Relaxed structures from a DFT study of Ga on Al's site near the interface of amorphous Al2O3 on amorphous InGa3Zn2O8

They can include metastable forms and reference structures, such as a clean host or a free molecule. Learned potentials proposed many of the starting structures, and made any amorphous part.

A periodic cell (Al51Ga31In10O158Zn20, charge +2), relaxed in r2SCAN:
270
Lattice="11 0 0 0 11 0 0 0 25.3497" pbc="T T T"
O 7.879 9.38 0.227
Ga 8.344 3.889 0.26
O 0.296 9.912 0.29
In 2.537 3.886 0.455
Zn 7.552 0.321 0.67
Zn 3.618 0.667 0.698
O 5.594 7.174 0.668
Ga 9.598 9.097 0.939
Ga 5.545 5.226 0.97
Ga 3.429 7.329 1.03
O 8.969 5.462 1.113
O 5.81 3.207 1.211
O 3.691 5.458 1.202
O 1.523 7.742 1.226
In 0.002 6.2 1.278
O 9.012 2.819 1.617
O 3.022 2.28 1.697
Zn 10.956 2.871 1.74
O 0.387 0.986 1.793
O 3.304 10.099 1.75
Zn 1.448 9.718 1.922
O 9.002 10.558 2.133
O 6.283 0.353 2.167
O 9.87 7.789 2.339
O 0.796 4.479 2.354
Ga 6.047 2.092 2.618
Zn 8.303 6.392 2.741
O 6.023 5.523 2.801
O 3.955 7.811 2.797
O 7.258 8.002 3.037
Ga 10.294 0.373 3.179
Zn 8.725 3.644 3.297
Ga 5.641 7.292 3.365
In 7.305 10.016 3.446
Ga 2.833 2.009 3.474
Ga 3.87 9.873 3.47
O 0.387 9.827 3.621
O 7.288 2.446 3.943
O 4.659 2.538 3.869
Zn 4.774 4.565 3.878
O 0.959 6.724 3.896
Ga 10.709 8.073 3.974
Ga 1.283 4.83 4.106
O 2.875 0.347 4.159
O 10.018 1.873 4.284
O 8.736 5.241 4.28
Zn 2.793 7.161 4.324
O 5.447 9.763 4.398
O 1.784 2.981 4.591
O 3.152 5.248 4.734
O 8.675 10.682 4.916
O 2.991 8.918 5.058
Zn 1.618 10.336 5.15
Ga 8.313 1.519 5.217
O 5.239 7.242 5.202
Ga 5.49 2.446 5.571
O 5.896 4.263 5.606
O 10.036 7.991 5.652
Zn 10.711 2.906 5.873
O 0.529 4.707 5.854
Ga 4.663 8.877 5.999
O 6.666 1.155 6.136
In 7.807 4.972 6.168
Zn 4.769 5.851 6.364
O 8.759 2.884 6.489
In 2.439 3.849 6.566
Zn 10.748 6.332 6.613
O 4.054 2.447 6.749
In 9.12 9.571 6.688
O 0.553 10.296 6.698
O 4.562 10.467 7.015
O 7.086 9.154 7.208
O 0.952 2.458 7.445
Ga 6.345 10.82 7.426
O 9.156 5.76 7.465
O 1.338 7.057 7.485
O 6.288 6.012 7.608
O 3.664 5.111 7.747
Zn 1.497 0.586 7.781
O 4.228 8.059 7.795
Ga 0.853 8.754 7.785
O 8.819 0.257 8.06
Ga 4.447 1.913 8.458
In 8.036 2.237 8.466
O 10.11 8.88 8.487
O 6.134 1.19 8.721
Zn 2.909 6.748 8.706
Ga 3.868 9.803 8.69
In 6.192 7.828 8.788
O 3.144 0.743 8.906
Ga 5.408 4.836 8.927
O 2.033 9.534 8.91
O 7.118 4.05 9.023
Ga 0.361 2.753 9.221
Zn 8.783 5.167 9.261
O 9.635 3.245 9.508
O 5.513 9.716 9.627
O 0.242 0.88 9.695
O 4.506 3.3 9.661
O 1.638 3.965 9.783
Ga 9.587 10.925 9.758
O 4.871 6.314 9.944
O 7.814 7.241 9.944
Ga 9.52 7.911 9.934
O 10.148 6.244 10.299
Zn 1.903 0.065 10.38
O 8.216 1.008 10.546
Zn 6.307 0.25 10.583
O 2.199 6.949 10.635
Ga 3.086 3.349 10.819
O 9.781 9.483 10.989
In 0.812 5.429 11.15
O 3.015 9.835 11.316
O 2.442 1.772 11.525
In 9.139 2.583 11.65
Zn 7.807 6.31 11.747
Ga 4.393 6.396 11.739
Ga 2.212 8.334 11.908
O 5.313 1.055 12.045
O 10.997 3.539 11.951
O 3.508 4.693 12.029
O 8.23 4.472 12.13
O 6.053 6.931 12.379
Zn 3.684 0.19 12.531
O 10.295 1.102 12.825
Ga 1.076 1.577 12.81
Ga 9.849 9.11 12.84
O 8.494 7.841 12.946
O 3.491 7.494 12.988
O 0.637 8.343 12.981
O 0.643 5.656 13.264
Ga 6.182 1.889 13.394
O 1.966 0.084 13.493
Ga 6.73 8.261 13.515
O 8.03 2.135 13.61
O 5.991 3.705 13.638
Al 0.066 4.067 13.666
Al 7.832 4.097 13.82
Zn 4.112 4.157 13.754
O 6.578 10.057 13.753
O 1.295 2.874 14.068
Al 0.725 7.068 14.259
O 9.728 10.034 14.423
Ga 9.456 0.954 14.58
O 9.564 4.046 14.585
O 7.518 5.612 14.78
Al 3.757 7.515 14.82
O 4.222 5.719 15.008
O 5.529 1.377 15.102
O 5.791 7.628 15.074
O 3.386 9.325 15.073
Al 2.019 10.489 15.126
O 2.105 6.806 15.268
O 10.357 7.294 15.313
Al 6.5 10.863 15.292
O 3.313 3.439 15.494
Al 5.896 5.799 15.605
Al 8.799 6.503 15.711
Al 1.485 2.519 15.838
O 8.093 0.384 15.898
O 10.571 1.91 15.888
Al 2.581 5.143 15.873
Al 9.978 9.007 15.925
O 2.333 0.962 16.035
O 0.708 9.667 16.04
O 0.884 4.293 16.135
O 8.302 8.225 16.083
Al 4.819 2.707 16.156
Al 9.888 3.583 16.38
O 5.86 4.131 16.456
O 5.782 9.827 16.501
Al 6.624 8.228 16.715
Al 4.111 9.397 16.702
O 8.173 2.885 16.932
O 9.056 5.201 16.929
O 4.114 7.683 16.988
O 6.735 6.384 17.164
Al 7.378 4.424 17.34
Al 8.063 1.226 17.464
O 2.719 5.334 17.616
O 4.398 1.962 17.66
O 2.975 10.213 17.66
O 1.63 2.532 17.799
Al 1.211 9.636 17.769
Al 2.774 1.043 17.919
Al 2.966 7.007 18.135
O 10.273 9.121 18.119
O 10.393 3.476 18.217
Al 1.267 4.35 18.201
O 6.633 0.638 18.322
O 1.494 7.974 18.251
O 6.925 8.551 18.449
O 9.448 0.821 18.494
O 0.979 0.202 18.604
Al 0.015 1.811 18.553
O 0.216 5.753 18.599
Al 9.547 5.063 18.923
Al 7.323 6.841 18.91
Al 10.831 7.462 18.93
O 7.586 4.785 19.067
O 9.079 6.88 19.073
Al 5.232 1.589 19.212
Al 6.471 10.088 19.345
Al 9.544 10.254 19.356
O 3.475 0.969 19.674
O 4.837 9.341 19.692
O 3.573 6.824 19.767
O 1.977 4.251 20
O 6.061 6.447 20.101
O 6.063 2.896 20.174
O 8.035 10.064 20.236
O 0.551 1.89 20.271
Al 1.082 0.146 20.484
Al 6.241 4.687 20.516
O 5.765 0.447 20.594
Al 4.982 7.809 20.648
O 2.227 9.751 20.613
O 9.829 4.754 20.661
Al 3.027 5.485 20.749
O 0.243 7.505 20.683
Al 3.908 10.526 20.678
O 10.532 10.309 20.791
Al 1.437 3.039 21.191
O 4.446 4.622 21.388
Al 6.672 1.734 21.541
Al 0.105 5.806 21.533
Al 1.827 8.189 21.551
O 6.35 8.559 21.654
O 1.873 6.287 21.838
O 8.354 2.364 21.926
O 3.686 8.168 21.917
Al 7.694 9.623 21.927
O 7.268 4.895 22.031
Al 8.921 4.191 22.085
O 1.106 0.396 22.285
O 2.774 2.462 22.257
O 0.523 4.034 22.303
O 4.005 10.937 22.498
Al 10.712 10.208 22.622
Al 4.221 3.406 22.666
O 7.122 0.147 22.787
O 9.882 5.997 22.831
O 9.184 9.088 22.758
O 5.711 2.474 22.858
O 0.901 8.829 23.05
Al 2.573 0.835 23.055
Al 6.678 5.778 23.45
O 5.091 6.403 23.427
Al 8.73 1.689 23.545
Al 4.295 7.932 23.524
Al 5.467 10.832 23.536
Al 9.344 7.484 23.568
O 10.077 0.568 23.918
O 9.297 3.59 23.894
O 7.667 7.127 24.043
Ga 0.13 4.048 24.06
O 5.484 9.155 24.14
O 4.116 3.517 24.432
O 2.178 0.568 24.715
O 2.965 8.022 24.665
Al 5.759 2.608 24.769
O 6.712 4.599 24.827
Al 1.137 8.401 24.805
O 5.185 0.876 24.925
O 7.582 1.952 24.886
O 1.067 5.27 25.022
O 10.354 7.714 25.011
Al 6.674 8.21 25.075
O 0.644 2.64 25.16
Al 0.48 0.771 25.27

A periodic cell (Al51Ga31In10O158Zn20, charge -1, net moment 1 μB), relaxed in r2SCAN:
270
Lattice="11 0 0 0 11 0 0 0 25.3497" pbc="T T T"
Ga 8.386 3.77 0.04
O 9.648 5.11 0.14
O 7.898 9.354 0.212
In 2.471 3.89 0.337
O 0.325 10.03 0.283
Zn 7.489 0.253 0.616
Zn 3.624 0.779 0.674
Ga 5.59 5.131 0.914
O 6.008 7.063 0.91
Ga 3.25 7.259 1.019
Ga 9.61 9.123 0.988
O 5.74 3.143 1.136
O 3.756 5.462 1.124
In 0.014 6.239 1.252
O 1.479 7.853 1.254
O 0.226 1.168 1.722
O 2.972 2.359 1.66
Zn 10.665 3.053 1.734
O 3.351 10.197 1.71
O 8.694 3.195 1.765
Zn 1.498 9.895 1.854
O 6.282 0.382 2.14
O 8.988 10.563 2.15
O 0.659 4.566 2.41
O 9.895 7.758 2.372
Ga 6.032 2.114 2.595
O 4.04 7.825 2.628
O 6.138 5.317 2.789
Ga 5.774 7.203 2.924
Ga 10.288 0.441 3.143
Zn 8.029 4.184 3.251
O 7.298 8.111 3.258
Ga 2.804 2.096 3.439
Ga 3.885 9.957 3.434
In 7.274 10.138 3.512
O 0.447 9.938 3.56
O 4.639 2.562 3.839
Zn 4.801 4.604 3.946
O 1.143 6.809 3.922
Ga 10.955 8.164 3.872
O 7.204 2.504 3.984
O 2.846 0.419 4.088
Ga 1.284 4.886 4.106
Zn 8.54 7.071 4.161
O 10.05 1.858 4.295
Zn 3.037 7.15 4.277
O 5.418 9.945 4.428
O 1.736 2.995 4.582
O 8.623 5.288 4.639
O 3.139 5.196 4.691
O 2.993 8.982 4.94
O 8.668 10.741 4.95
O 5.12 7.242 4.981
Zn 1.658 10.422 5.145
Ga 8.363 1.615 5.181
O 9.889 7.964 5.399
Ga 5.506 2.461 5.537
O 5.886 4.274 5.673
Zn 10.758 2.931 5.804
O 0.537 4.742 5.841
Ga 4.666 8.873 5.9
O 6.713 1.212 6.153
Zn 4.814 5.955 6.345
O 8.83 2.865 6.541
In 2.471 3.865 6.528
In 7.756 4.876 6.549
Zn 10.741 6.322 6.632
O 4.054 2.414 6.716
In 9.162 9.604 6.677
O 0.552 10.244 6.663
O 4.546 10.458 6.968
O 7.104 9.178 7.172
Ga 6.322 10.827 7.331
O 0.967 2.458 7.434
O 1.381 7.045 7.409
O 9.218 5.841 7.619
O 6.277 6.108 7.631
O 3.691 5.111 7.724
O 4.217 8.059 7.724
Zn 1.48 0.581 7.755
Ga 0.897 8.721 7.775
O 8.91 0.213 8.13
Ga 4.457 1.908 8.43
O 10.133 8.722 8.382
In 8.051 2.152 8.469
Ga 3.867 9.791 8.629
O 6.127 1.127 8.712
Zn 2.913 6.716 8.689
O 7.13 4.019 8.772
In 6.188 7.865 8.781
O 3.146 0.738 8.878
Ga 5.391 4.854 8.859
O 2.037 9.533 8.902
Ga 0.373 2.739 9.198
Zn 8.85 5.08 9.334
O 9.64 3.21 9.554
O 4.534 3.292 9.65
O 0.263 0.885 9.735
O 5.448 9.68 9.652
O 1.624 3.951 9.823
O 4.853 6.305 9.95
Ga 9.511 7.872 9.87
Ga 9.598 10.951 9.854
O 7.774 7.351 10.004
Zn 1.935 0.047 10.359
O 10.04 6.229 10.494
Zn 6.279 0.215 10.564
O 8.192 1.003 10.594
O 2.103 6.932 10.599
Ga 3.105 3.332 10.806
O 9.837 9.441 10.961
In 0.776 5.387 11.199
O 2.997 9.802 11.333
O 2.472 1.744 11.52
In 9.161 2.581 11.687
Zn 7.882 6.313 11.73
Ga 4.453 6.356 11.753
Ga 2.205 8.284 11.882
O 3.541 4.665 12.031
O 5.315 1.009 12.065
O 10.997 3.527 12.064
O 8.163 4.429 12.117
O 6.096 6.872 12.418
Zn 3.669 0.159 12.535
O 10.288 1.036 12.806
Ga 1.066 1.534 12.764
Ga 9.87 9.083 12.818
O 3.503 7.458 12.97
O 8.518 7.818 12.986
O 0.647 8.322 13
O 0.699 5.63 13.308
Ga 6.188 1.84 13.408
O 1.952 0.043 13.501
Ga 6.75 8.22 13.533
O 8.032 2.095 13.64
O 5.981 3.65 13.69
Al 0.155 4.051 13.829
Zn 4.097 4.109 13.756
Al 7.819 4.074 13.819
O 6.576 10.013 13.784
O 1.366 2.773 14.039
Al 0.732 7.057 14.275
O 9.713 10.003 14.413
Ga 9.45 0.921 14.57
O 9.538 4.031 14.58
O 7.498 5.582 14.794
Al 3.761 7.492 14.806
O 4.208 5.687 15.006
O 5.529 1.336 15.124
O 5.782 7.593 15.09
O 3.388 9.293 15.09
Al 2.014 10.457 15.134
O 2.113 6.815 15.286
O 10.355 7.265 15.321
Al 6.494 10.82 15.319
O 3.31 3.415 15.511
Al 5.88 5.766 15.621
Al 8.797 6.469 15.707
Al 1.497 2.497 15.811
O 8.091 0.338 15.919
O 10.561 1.897 15.866
O 0.84 4.285 15.881
Al 2.548 5.125 15.85
Al 9.963 8.98 15.907
O 2.309 0.934 16.044
O 0.684 9.646 16.045
O 8.293 8.191 16.086
Al 4.815 2.677 16.158
Al 9.861 3.559 16.368
O 5.844 4.104 16.487
O 5.767 9.785 16.522
Al 6.616 8.188 16.731
Al 4.096 9.346 16.735
O 8.159 2.855 16.932
O 9.044 5.173 16.928
O 4.114 7.633 17.009
O 6.731 6.346 17.18
Al 7.375 4.4 17.352
Al 8.049 1.198 17.475
O 4.367 1.915 17.647
O 2.658 5.294 17.597
O 2.936 10.177 17.645
O 1.62 2.566 17.766
Al 1.18 9.61 17.782
Al 2.737 1.006 17.907
Al 2.943 6.969 18.141
O 10.396 3.468 18.198
O 1.479 7.943 18.236
O 10.279 9.115 18.16
O 6.617 0.607 18.327
Al 1.289 4.334 18.343
O 9.45 0.823 18.49
O 6.938 8.518 18.454
O 0.982 0.22 18.584
Al 0.01 1.812 18.555
O 0.212 5.724 18.603
Al 9.556 5.051 18.943
Al 7.332 6.82 18.928
Al 10.836 7.433 18.982
O 7.596 4.721 19.082
O 9.074 6.842 19.087
Al 5.185 1.532 19.192
Al 6.455 10.032 19.361
Al 9.547 10.263 19.372
O 4.801 9.304 19.625
O 3.435 0.916 19.662
O 3.567 6.789 19.758
O 5.986 2.849 20.144
O 1.992 4.247 20.061
O 6.048 6.404 20.076
O 8.035 10.081 20.224
O 0.568 1.924 20.266
Al 1.113 0.164 20.477
Al 6.197 4.648 20.491
O 5.704 0.382 20.574
Al 5.003 7.807 20.63
O 2.204 9.72 20.598
O 9.855 4.702 20.692
O 0.262 7.484 20.701
Al 3.889 10.454 20.67
Al 3.038 5.501 20.811
O 10.545 10.363 20.786
Al 1.407 3.056 21.28
O 4.473 4.632 21.401
Al 6.596 1.644 21.494
Al 0.184 5.792 21.574
Al 1.82 8.151 21.554
O 6.363 8.534 21.601
O 8.299 2.163 21.715
Al 8.829 3.928 21.894
O 1.94 6.294 21.912
O 3.719 8.17 21.911
Al 7.694 9.567 21.898
O 7.267 4.821 21.974
O 2.823 2.439 22.203
O 1.14 0.415 22.267
O 0.606 4.092 22.407
O 4.001 10.894 22.514
Al 4.24 3.392 22.643
Al 10.73 10.226 22.606
O 9.204 9.088 22.726
O 7.09 0.082 22.78
O 5.734 2.454 22.828
O 10.108 6.079 22.938
Al 2.597 0.855 23.045
O 0.92 8.868 23.054
Al 8.711 1.617 23.417
Al 6.717 5.741 23.408
Al 4.294 7.869 23.523
Al 5.46 10.72 23.548
O 9.23 3.42 23.588
O 5.147 6.38 23.589
Al 9.405 7.514 23.581
O 10.079 0.561 23.845
O 7.725 7.092 23.975
Ga 10.907 4.464 24.128
O 5.484 9.069 24.209
O 4.122 3.468 24.396
O 2.152 0.766 24.71
Al 5.762 2.563 24.722
O 2.961 8.034 24.673
O 6.746 4.532 24.768
Al 1.127 8.48 24.81
O 5.218 0.827 24.896
O 7.636 1.901 24.851
O 1.274 5.45 25.012
O 10.355 7.833 25.044
O 0.465 2.837 25.148
Al 6.741 8.124 25.065
Al 0.43 0.957 25.231

A periodic cell (Al51Ga31In10O158Zn20), relaxed in r2SCAN:
270
Lattice="11 0 0 0 11 0 0 0 25.3497" pbc="T T T"
O 7.862 9.378 0.225
Ga 8.336 3.92 0.282
O 0.283 9.921 0.287
In 2.538 3.896 0.467
Zn 7.505 0.307 0.646
Zn 3.616 0.671 0.686
O 5.617 7.211 0.749
Ga 9.585 9.103 0.931
Ga 5.547 5.254 0.962
Ga 3.438 7.355 1.009
O 8.975 5.481 1.137
O 5.812 3.205 1.209
O 3.694 5.481 1.177
O 1.52 7.755 1.209
In 0.005 6.215 1.283
O 8.99 2.838 1.636
O 3.024 2.279 1.696
Zn 10.933 2.876 1.741
O 3.293 10.103 1.735
O 0.37 0.992 1.789
Zn 1.439 9.717 1.914
O 8.986 10.556 2.135
O 6.274 0.355 2.172
O 0.802 4.474 2.337
O 9.867 7.803 2.334
Ga 6.044 2.097 2.619
O 6.023 5.514 2.802
Zn 8.306 6.396 2.771
O 3.932 7.824 2.789
O 7.271 7.997 3.117
Ga 10.28 0.374 3.174
Zn 8.707 3.655 3.323
Ga 5.628 7.294 3.33
Ga 2.837 2.008 3.475
Ga 3.856 9.859 3.455
In 7.295 10.02 3.458
O 0.38 9.835 3.614
O 4.659 2.545 3.873
Zn 4.787 4.582 3.908
O 0.953 6.724 3.87
O 7.278 2.439 3.957
Ga 10.709 8.077 3.971
O 2.874 0.34 4.145
Ga 1.279 4.817 4.09
O 10.008 1.873 4.282
O 8.727 5.241 4.315
Zn 2.801 7.141 4.333
O 5.429 9.769 4.394
O 1.762 2.949 4.587
O 3.117 5.215 4.681
O 8.675 10.683 4.926
O 2.959 8.915 5.05
Zn 1.609 10.347 5.141
Ga 8.317 1.518 5.229
O 5.165 7.225 5.164
Ga 5.506 2.452 5.568
O 5.914 4.266 5.625
O 10.035 7.995 5.646
O 0.531 4.702 5.833
Zn 10.713 2.91 5.873
Ga 4.635 8.858 5.979
O 6.664 1.145 6.134
In 7.815 4.998 6.228
Zn 4.806 5.862 6.411
O 8.768 2.865 6.51
In 2.451 3.86 6.538
Zn 10.755 6.328 6.606
O 4.061 2.439 6.737
In 9.13 9.574 6.7
O 0.545 10.295 6.692
O 4.547 10.45 6.997
O 7.094 9.162 7.207
O 0.965 2.455 7.445
Ga 6.322 10.811 7.414
O 9.203 5.732 7.504
O 1.358 7.052 7.46
O 6.318 6.017 7.651
Zn 1.504 0.577 7.772
O 3.648 5.094 7.75
O 4.222 8.05 7.795
Ga 0.862 8.739 7.766
O 8.85 0.25 8.093
Ga 4.447 1.925 8.453
In 8.046 2.224 8.494
O 10.125 8.835 8.472
O 6.131 1.18 8.713
Zn 2.893 6.706 8.713
Ga 3.865 9.79 8.676
In 6.189 7.827 8.78
O 3.153 0.742 8.893
Ga 5.452 4.835 8.944
O 2.028 9.546 8.887
O 7.133 4.006 9.08
Ga 0.38 2.742 9.214
Zn 8.783 5.134 9.274
O 9.663 3.229 9.543
O 5.507 9.72 9.617
O 0.256 0.878 9.711
O 4.507 3.301 9.664
O 1.621 3.963 9.823
Ga 9.592 10.945 9.801
Ga 9.519 7.909 9.929
O 4.865 6.304 9.965
O 7.793 7.325 9.982
Zn 1.919 0.049 10.367
O 10.075 6.233 10.387
Zn 6.305 0.253 10.574
O 8.214 1.02 10.571
O 2.112 6.933 10.618
Ga 3.089 3.351 10.824
O 9.808 9.483 10.99
In 0.757 5.398 11.201
O 3.018 9.805 11.302
O 2.455 1.75 11.501
In 9.169 2.607 11.68
Zn 7.86 6.319 11.739
Ga 4.447 6.371 11.768
Ga 2.208 8.3 11.888
O 3.537 4.68 12.042
O 5.318 1.036 12.056
O 0.012 3.539 12.069
O 8.207 4.465 12.13
O 6.093 6.906 12.412
Zn 3.679 0.17 12.519
O 10.293 1.052 12.804
Ga 1.067 1.55 12.769
Ga 9.867 9.124 12.848
O 3.508 7.487 12.97
O 8.52 7.848 12.966
O 0.644 8.348 12.989
O 0.673 5.663 13.299
Ga 6.192 1.872 13.402
O 1.969 0.054 13.48
Ga 6.757 8.249 13.535
O 8.038 2.116 13.616
O 5.996 3.684 13.663
Al 0.172 4.075 13.848
Zn 4.114 4.131 13.766
Al 7.837 4.101 13.82
O 6.585 10.046 13.768
O 1.389 2.79 14.03
Al 0.727 7.087 14.276
O 9.726 10.032 14.442
Ga 9.457 0.947 14.575
O 9.546 4.03 14.582
O 7.514 5.618 14.782
Al 3.769 7.523 14.811
O 4.218 5.718 15
O 5.532 1.369 15.114
O 5.787 7.626 15.085
O 3.411 9.325 15.084
Al 2.04 10.488 15.123
O 2.119 6.843 15.272
O 10.36 7.3 15.334
Al 6.499 10.851 15.307
O 3.326 3.444 15.512
Al 5.893 5.801 15.611
Al 8.797 6.51 15.716
Al 1.526 2.524 15.805
O 0.856 4.314 15.843
Al 2.559 5.157 15.843
O 8.09 0.383 15.908
O 10.577 1.916 15.871
O 2.346 0.964 16.033
Al 9.982 9.013 15.954
O 0.721 9.671 16.029
O 8.296 8.229 16.082
Al 4.829 2.706 16.166
Al 9.86 3.576 16.365
O 5.859 4.136 16.466
O 5.781 9.816 16.514
Al 6.627 8.224 16.734
Al 4.114 9.377 16.733
O 8.163 2.886 16.941
O 9.05 5.199 16.92
O 4.11 7.663 17.007
O 6.738 6.382 17.167
Al 7.375 4.434 17.351
Al 8.047 1.226 17.472
O 2.657 5.322 17.59
O 4.4 1.967 17.67
O 1.638 2.592 17.749
O 2.969 10.217 17.651
Al 1.216 9.647 17.761
Al 2.773 1.048 17.91
Al 2.942 6.993 18.142
O 10.27 9.148 18.095
O 10.419 3.498 18.178
O 1.484 7.984 18.235
O 6.624 0.635 18.328
Al 1.287 4.359 18.333
O 9.454 0.843 18.476
Al 0.017 1.826 18.513
O 6.927 8.548 18.461
O 0.99 0.237 18.565
O 0.221 5.761 18.581
Al 9.554 5.093 18.91
Al 7.327 6.844 18.929
Al 10.836 7.467 18.947
O 9.078 6.894 19.047
O 7.598 4.787 19.072
Al 5.229 1.585 19.226
Al 9.54 10.277 19.345
Al 6.456 10.073 19.373
O 4.802 9.351 19.64
O 3.457 0.974 19.673
O 3.542 6.809 19.77
O 1.992 4.255 20.051
O 6.041 6.433 20.084
O 0.567 1.921 20.227
O 6.072 2.892 20.179
O 8.041 10.109 20.223
Al 1.089 0.173 20.463
Al 6.235 4.687 20.529
O 5.75 0.448 20.598
O 9.848 4.776 20.642
Al 4.997 7.838 20.632
O 2.201 9.762 20.594
O 0.25 7.53 20.681
Al 3.889 10.507 20.665
Al 3.029 5.512 20.82
O 10.534 10.354 20.769
Al 1.418 3.038 21.221
O 4.455 4.62 21.399
Al 0.113 5.857 21.518
Al 1.813 8.177 21.533
Al 6.679 1.724 21.556
O 6.354 8.571 21.602
O 8.363 2.382 21.941
O 1.868 6.263 21.916
O 3.678 8.189 21.888
Al 7.676 9.617 21.9
O 7.277 4.907 22.034
Al 8.953 4.234 22.085
O 1.096 0.442 22.264
O 2.769 2.482 22.276
O 0.453 3.998 22.311
O 3.99 10.945 22.488
Al 10.708 10.227 22.595
Al 4.226 3.416 22.679
O 9.179 9.104 22.74
O 7.098 0.142 22.772
O 9.868 6.007 22.816
O 5.716 2.485 22.865
Al 2.566 0.843 23.048
O 0.9 8.863 23.04
Al 6.659 5.791 23.445
O 5.077 6.393 23.471
Al 4.285 7.915 23.489
Al 5.454 10.811 23.522
Al 8.753 1.737 23.563
Al 9.33 7.499 23.553
O 10.081 0.589 23.917
O 9.29 3.613 23.925
O 7.66 7.134 24.042
Ga 0.128 4.056 24.076
O 5.453 9.15 24.149
O 4.114 3.502 24.446
O 2.958 8.032 24.645
O 2.168 0.57 24.707
Al 5.761 2.6 24.772
O 6.716 4.617 24.84
Al 1.132 8.413 24.787
O 5.191 0.863 24.918
O 7.58 1.949 24.888
O 1.065 5.278 25.029
O 10.346 7.725 24.996
Al 6.648 8.207 25.069
O 0.642 2.646 25.17
Al 0.474 0.776 25.268
